Simulation summary

When Ba₄LaO₁₀B₃ [Cm] is calculated with r2SCAN, the formation enthalpy is -3.09 eV atom⁻¹. We ran PBEsol on Hf4N3 [R3m] and found that its formation enthalpy is -1.62 eV atom⁻¹.